Sc4C3 in I-43d, temperature: 1600 by PET-MAD, by classical dynamics -> mean αL (300–1600 K) from uMLIP molecular dynamics 11.5 ×10⁻⁶ K⁻¹
Ca4Ni3(CN)2C in C2/m, temperature: 1600 by PET-MAD, by classical dynamics -> mean αL (300–1600 K) from uMLIP molecular dynamics 16.5 ×10⁻⁶ K⁻¹